| Crystal | System | Theory | Remark | log10 of the rate coefficient in s⁻¹ for crossing the barrier out of the adsorbed state at 800 °C | log10 of the rate coefficient in s⁻¹ for crossing the barrier out of the adsorbed state at 1000 °C |
|---|---|---|---|---|---|
| otherwise H-terminated Si(110) | reaction GeH3Cl(g) → GeH3* + Cl* (dissociative adsorption) at two bonded surface atoms (bare Si and bare Si), lateral cell area of 1.25 nm² | transition-state theory on HSE06-D3(BJ)//r2SCAN+rVV10 with a ωB97M-V cluster correction | r2SCAN+rVV10 missed its lab check on barriers | 11.5 | 11.6 |